Calculated properties

| crystal | system | theory | effective coordination number of Er | mean bond length of Er [Å] | effective coordination number of Hf | mean bond length of Hf [Å] | effective coordination number of O | mean bond length of O [Å] |
|---|---|---|---|---|---|---|---|---|
| tetragonal (P42/nmc) HfO2 with Er on 6.25% of the cation sites and compensating vacancies on 1.56% of the O sites | clamped to the polar phase's (001) plane at -2% biaxial strain, in its own lowest orientation, one quasi-random Hf30Er2O63 cell | r2SCAN+rVV10 | 7.8 | 2.293 | 6.8 | 2.132 | 3.5 | 2.141 |